DFT results

DFT-PBE gives trigonal ordered Sc0.5Al0.5N (space group P3m1) (on the lattice of AlGaN2) a lowest optical phonon at the zone centre (negative if imaginary) of 179.1 cm⁻¹, a mean electronic relative permittivity of 5.825, a long-wavelength refractive index (mean over directions) of 2.413 and a birefringence (extraordinary less ordinary index) of -0.035.

DFT-r2SCAN gives tetragonal Mg2PdAg (space group P4/mmm) a lowest optical phonon at the zone centre (negative if imaginary) of 99.11 cm⁻¹.

PET-MAD-S 1.6 (machine-learned potential) gives hexagonal RbH (space group P6_3/mmc) a lowest optical phonon at the zone centre (negative if imaginary) of 52.57 cm⁻¹.

DFT (LDA) predicts that In3NP2 (space group P3m1) has a lowest optical phonon at the zone centre (negative if imaginary) of 44.76 cm⁻¹.